transition-state theory on ωB97M-V//r2SCAN+rVV10 predicts that the reaction O-[C3H9Si]* + HfI4 → O-HfI3* + [C3H9Si]I at a full inhibitor layer of (dimethylamino)trimethylsilane (bound by SiMe3(NMe2) + H* → SiC3H9* + C2H7N; 2.5 per nm²), less one molecule per cell, on amorphous HfO$_2$ with 6.7 OH/nm² (1.19 nm² supercell, gas pressure 10 Pa) (remark: not checked against measurements; one patch of a glass that a learned potential made; with estimated vibrations) has a log10 of the rate constant of the reaction from the adsorbed state in s⁻¹ (250 °C) of -2.4.

transition-state theory on rev-vdW-DF2//r2SCAN+rVV10 gives the reaction Ru(tmm)(CO)3 → Ru(tmm)(CO)2* + CO* (Ru(tmm)(CO)3 = tricarbonyl(trimethylenemethane)ruthenium) at a full inhibitor layer of pivalic acid (bound by tBuCOOH → C5H9O2* + ½ H2; 3.8 per nm²), less one molecule per cell, on clean Ru(0001) (1.57 nm² supercell, gas pressure 10 Pa) (remark: not checked against measurements; from a constrained structure, not a true saddle; the inhibitors move aside, over an unknown barrier; the rate leaves out the wait in a deeper state, so may be far too fast; the top may be a constrained point on the way into the layer; with estimated vibrations) a log10 of the rate constant of the reaction from the adsorbed state in s⁻¹ (250 °C) of 4.7.

transition-state theory on rev-vdW-DF2//r2SCAN+rVV10 predicts that the reaction [C11H19O2]* + HfCl4 → Cl* + [C11H19O2]HfCl3 at a full inhibitor layer of 2,2,6,6-tetramethyl-3,5-heptanedione (enol) (bound by Hthd + OH* → C11H19O2* + H2O; 1.4 per nm²) on amorphous SiO$_2$ with 4.1 OH/nm² (1.45 nm² supercell, gas pressure 10 Pa) (remark: not checked against measurements; an unconfirmed saddle; one patch of a glass that a learned potential made; the reference layer relaxed to a lower form; the slab has a lower form; with estimated vibrations) has a log10 of the rate constant of the reaction from the adsorbed state in s⁻¹ (250 °C) of -9.2.

transition-state theory on optB88-vdW//r2SCAN+rVV10 gives the reaction N-H* + HfCl4 → N-HfCl3* + HCl at a full inhibitor layer of benzoic acid (bound by PhCOOH + NH2* → C7H5O2* + NH3; 4.3 per nm²) on amorphous Si$_3$N$_4$, surface groups: 4.3 NH$_2$/nm² + 4.3 NH/nm² (1.16 nm² supercell, gas pressure 10 Pa) (remark: not checked against measurements; from a constrained structure, not a true saddle; its edge-sharing tetrahedra may be unusually reactive; one patch of a glass that a learned potential made; the slab has a lower form; with estimated vibrations) a log10 of the rate constant of the reaction from the adsorbed state in s⁻¹ (250 °C) of -20.2.

transition-state theory on ωB97M-V//r2SCAN+rVV10 gives the reaction [C2H3O2]* + AlMe2(OiPr) → Me* + [C2H3O2]AlMe(OiPr)* (AlMe2(OiPr) = isopropoxodimethylaluminium) at a full inhibitor layer of acetic acid (bound by AcOH + OH* → C2H3O2* + H2O; 5.4 per nm²) on amorphous Al$_2$O$_3$ with 7.2 OH/nm² (1.11 nm² supercell, gas pressure 10 Pa) (remark: not checked against measurements; one patch of a glass that a learned potential made; the reference layer relaxed to a lower form; the slab has a lower form; with estimated vibrations) a log10 of the rate constant of the reaction from the adsorbed state in s⁻¹ (250 °C) of -9.4.

transition-state theory on HSE06-D3(BJ)//r2SCAN+rVV10 predicts that the reaction HfCpCl3 → Hf(C5H5)Cl2* + Cl* (HfCpCl3 = trichloro(cyclopentadienyl)hafnium) on amorphous Ta$_2$O$_5$ with 4.7 OH/nm² (1.27 nm² supercell, gas pressure 10 Pa) (remark: r2SCAN+rVV10 missed its lab check on sticking probabilities; includes a surface proton's move; one patch of a glass that a learned potential made; the saddle may be that of another motion; the slab has a lower form) has a log10 of the rate constant of the reaction from the adsorbed state in s⁻¹ (250 °C) of 3.8.

transition-state theory on optB88-vdW//r2SCAN+rVV10 predicts that the reaction C4H12NSi* + H2O → C4H13NSi + OH* at a full inhibitor layer of bis(dimethylamino)dimethylsilane (bound by SiMe2(NMe2)2 → SiC4H12N* + C2H6N*; 1.3 per nm²) on bare W(110) (1.48 nm² cell, gas at 10 Pa) (remark: r2SCAN+rVV10 missed its lab check on layers' densities and losses; the products lie above the transition state; with estimated vibrations) has a log10 of the rate constant of the reaction from the adsorbed state in s⁻¹ (250 °C) of 11.6.

transition-state theory on HSE06-D3(BJ)//r2SCAN+rVV10 gives the reaction SiH4 → SiH3* + H* on H-terminated Ge(100)-(2×1), one H per surface dimer atom (1.28 nm² supercell, gas pressure 10 Pa) (remark: r2SCAN+rVV10 missed its lab check on sticking probabilities; with estimated vibrations) a log10 of the rate constant of the reaction from the adsorbed state in s⁻¹ (250 °C) of -6.2.

transition-state theory on rev-vdW-DF2//r2SCAN+rVV10 predicts that the reaction [CH3O]* + Ru(EtCp)2 → EtCp* + [CH3O]Ru(EtCp)* (Ru(EtCp)2 = bis(ethylcyclopentadienyl)ruthenium) at a full inhibitor layer of trimethoxy(phenyl)silane (bound by SiPh(OMe)3 → SiC8H11O2* + CH3O*; 1.1 per nm²), less one molecule per cell, on pristine TiN(100) (1.78 nm² supercell, gas pressure 10 Pa) (remark: not checked against measurements; an unconfirmed saddle; its electronic state is in doubt; with estimated vibrations) has a log10 of the rate constant of the reaction from the adsorbed state in s⁻¹ (250 °C) of -12.2.

transition-state theory on rev-vdW-DF2//r2SCAN+rVV10 gives the reaction [C5H4N]* + Ru(EtCp)2 → EtCp* + [C5H4N]Ru(EtCp)* (Ru(EtCp)2 = bis(ethylcyclopentadienyl)ruthenium) at a full inhibitor layer of pyridine (bound by pyridine → C5H4N* + ½ H2; 4.7 per nm²) on clean Cu(111) (1.48 nm² supercell, gas pressure 10 Pa) (remark: not checked against measurements; from a constrained structure, not a true saddle; with estimated vibrations) a log10 of the rate constant of the reaction from the adsorbed state in s⁻¹ (250 °C) of -47.1.

transition-state theory on rev-vdW-DF2//r2SCAN+rVV10 predicts that the reaction [C6H6N]* + Ru(tmm)(CO)3 → [C6H6N]Ru(tmm)(CO)2* + CO (Ru(tmm)(CO)3 = tricarbonyl(trimethylenemethane)ruthenium) at a full inhibitor layer of aniline (bound by aniline + OH* → C6H6N* + H2O; 3.8 per nm²), less one molecule per cell, on disordered RuO$_2$ layer on Ru(0001), with 3.8 OH per nm² (a model of ruthenium's native oxide) (1.57 nm² supercell, gas pressure 10 Pa) (remark: not checked against measurements; a spectator ligand has slipped on or left its metal; from a constrained structure, not a true saddle; its electronic state is in doubt; one patch of a glass that a learned potential made; the true top may be higher; with estimated vibrations) has a log10 of the rate constant of the reaction from the adsorbed state in s⁻¹ (250 °C) of -14.4.